O at an interstitial site in amorphous In-Ga-Zn oxide (In:Ga:Zn = 2:1:1 at. ratio) by DFT-r2SCAN (remark: a learned potential made the glass; not checked against measurements, and a related check on crystals missed) => standard deviation over sites of the (0/-2) transition level above the valence band maximum 0.19 eV